Calculated properties

DFT (r2SCAN) predicts that a neutral Zr-site vacancy in Hf₂ZrCN₂ [P3̄m1] (24-atom cell, from the pure elements) has an E_f of 2.77 eV.
DFT (LDA) gives a neutral H-site vacancy (4-fold site) in LaScH₄ [R3̄m] (24-atom cell, from the pure elements) (remark: doubtful: it includes the strain energy of another functional's geometry) an E_f of 1.53 eV.
DFT (PBEsol) predicts that a neutral Sn-site vacancy in VSnO₄ [Cmmm] (24-atom cell, from the pure elements) has an E_f of 3.27 eV.
DFT (PBE) gives neutral interstitial Na in RbNaF₂ [R3̄m] (28-atom cell, from the pure elements) an E_f of 2.09 eV.
SevenNet-l3i5 (machine-learned potential) gives a neutral Si-on-Ge antisite (site 1 of 2) in SiGe₅N₈ [I4̄] (28-atom cell, from the pure elements) an E_f of -2.25 eV.
DFT (PBE) predicts that a neutral N interstitial in BN [F-43m] (32-atom cell, B-rich) has an E_f of 11.35 eV.
PET-OMat-S (machine-learned potential) predicts that neutral interstitial N in TiCrN₂ [P4/mmm] (32-atom cell, from the pure elements) has an E_f of 2.27 eV.
DFT (LDA) predicts that a neutral Cu interstitial defect in AlPO₄ [I4̄] (under -1.5% of biaxial strain in the (001) plane, 48-atom cell, from the pure elements) (remark: doubtful: it includes the strain energy of another functional's geometry) has an E_f of 4.01 eV.